DFT results

[HSE06] LaYRu4 (F-43m, #216), neutral Ru-on-Y antisite defect (Ru_Y), 24-atom simulation cell, with respect to the elemental phases (remark: doubtful: it includes the strain energy of another functional's geometry): formation enthalpy = 4.14 eV
[LDA] Au12AgZn3 (P4/mmm), neutral Au vacancy (site 2 of 5), 32-atom cell, from the pure elements (remark: doubtful: it includes the strain energy of another functional's geometry): formation enthalpy = 1.64 eV
[HSE06] copper aluminium ditelluride, neutral Al vacancy (V_Al) in a sheet, 36-atom simulation cell, with respect to the elemental phases (remark: doubtful: it includes the strain energy of another functional's geometry): formation enthalpy = 2.92 eV
[r²SCAN+SOC] Mg2IrAl3 (R-3m, #166), neutral Ir vacancy (V_Ir), 24-atom simulation cell, with respect to the elemental phases (remark: doubtful: it includes the strain energy of another functional's geometry): formation enthalpy = 2.61 eV
[HSE06] HfPd6Zn5 (Cmmm, #65), neutral Hf-on-Zn antisite defect (Hf_Zn) (site 1 of 3), 36-atom simulation cell, with respect to the elemental phases (remark: doubtful: it includes the strain energy of another functional's geometry): formation enthalpy = 0.60 eV
[PBEsol] Zr3TaWC5 (Cm, #8), neutral Zr vacancy (V_Zr) (site 2 of 3), 30-atom simulation cell, with respect to the elemental phases: formation enthalpy = 9.08 eV
[HSE06] La2CuZn4Al3 (P-4m2, #115), neutral Zn vacancy (V_Zn) (site 2 of 3), 30-atom simulation cell, with respect to the elemental phases (remark: doubtful: it includes the strain energy of another functional's geometry): formation enthalpy = 1.33 eV
[WC] Sr2NiTaO6 (I4/m), neutral Ta-on-Sr antisite, 40-atom cell, from the pure elements (remark: doubtful: it includes the strain energy of another functional's geometry): formation enthalpy = 1.20 eV
[r²SCAN+SOC] AgCu3Al2 (P3m1, #156), neutral Cu vacancy (V_Cu) (site 3 of 3), 54-atom simulation cell, with respect to the elemental phases (remark: doubtful: it includes the strain energy of another functional's geometry): formation enthalpy = 0.86 eV
[SevenNet-l3i5 (machine-learned potential)] YTiGe (I4/mmm, #139), neutral Ge vacancy (V_Ge), 30-atom simulation cell, with respect to the elemental phases: formation enthalpy = 3.14 eV
[HSE06] Ba4BiTeO (Cmcm, #63), neutral Te vacancy (V_Te), 28-atom simulation cell, with respect to the elemental phases (remark: doubtful: it includes the strain energy of another functional's geometry): formation enthalpy = 4.42 eV
[r2SCAN] Nb2W3MoC6 (Pmm2, #25), neutral Mo vacancy (V_Mo), 48-atom simulation cell, with respect to the elemental phases: formation enthalpy = 5.16 eV
[PBEsol] Sc3FeC3 (Cmcm, #63), neutral Sc vacancy (V_Sc) (site 1 of 2), 28-atom simulation cell, with respect to the elemental phases: formation enthalpy = 4.91 eV
[LDA] YTl2BiS4 (P2/m), neutral S-on-Bi antisite, 32-atom cell, from the pure elements (remark: doubtful: it includes the strain energy of another functional's geometry): formation enthalpy = 2.67 eV
[mBEEF] In6AlP6As (R3m), neutral Li interstitial, 42-atom cell, from the pure elements (remark: doubtful: it includes the strain energy of another functional's geometry): formation enthalpy = 0.30 eV
[PET-OMat-S (machine-learned potential)] Cd3ZnSTe3 (Amm2, #38), neutral Zn-on-Cd antisite defect (Zn_Cd) (next to 1 S and 3 Te), 32-atom simulation cell, with respect to the elemental phases: formation enthalpy = 0.00 eV
[PET-MAD-S 1.6 (machine-learned potential)] Ca4PdAu2Ag (R-3m, #166), neutral Au vacancy (V_Au), 32-atom simulation cell, with respect to the elemental phases: formation enthalpy = 1.74 eV
[r²SCAN+D4] LiAgCl2 (P-4m2, #115), neutral Ar interstitial (Ar_i), 32-atom simulation cell, with respect to the elemental phases (remark: doubtful: it includes the strain energy of another functional's geometry): formation enthalpy = 1.06 eV
[r2SCAN] Na10SrSn12 (I-43m, #217), neutral H interstitial (H_i), 46-atom simulation cell, with respect to the elemental phases (remark: doubtful): formation enthalpy = 0.92 eV
[PBEsol] In12SnBi3 (P4/mmm, #123), neutral In-on-Bi antisite defect (In_Bi) (site 2 of 2), 32-atom simulation cell, with respect to the elemental phases: formation enthalpy = -0.06 eV
[HSE06] SrCa2ZnN (P4/mmm), neutral Zn vacancy, 30-atom cell, from the pure elements (remark: doubtful: it includes the strain energy of another functional's geometry): formation enthalpy = 0.38 eV
[WC] Zr4NbN5 (R-3m, #166), neutral Zr vacancy (V_Zr) (site 2 of 2), 30-atom simulation cell, with respect to the elemental phases (remark: doubtful: it includes the strain energy of another functional's geometry): formation enthalpy = 3.80 eV
[PBEsol] In2AlPAs2 (P3m1, #156), neutral P vacancy (V_P) (next to 3 Al and 1 In), 48-atom simulation cell, with respect to the elemental phases (remark: doubtful): formation enthalpy = 2.97 eV
[LDA] CaZnIn (P31m, #157), neutral In vacancy (V_In) (next to 6 Ca and 3 Zn), 27-atom simulation cell, with respect to the elemental phases (remark: doubtful: it includes the strain energy of another functional's geometry): formation enthalpy = 1.30 eV